Simulation summary

1. Cu2Au5Ga2 (space group C2/m): DFT (r2SCAN) bulk modulus B 123 GPa
2. orthorhombic Ba5CaMg6 (space group Immm, orthorhombic): DFT (r2SCAN) bulk modulus B 18 GPa
3. tetragonal ZrTiAgAu (space group P4mm, tetragonal): DFT (r2SCAN) bulk modulus B 126 GPa
4. rhombohedral Mg3Ir2In2 (space group R-3m, rhombohedral): DFT (r2SCAN) bulk modulus B 102 GPa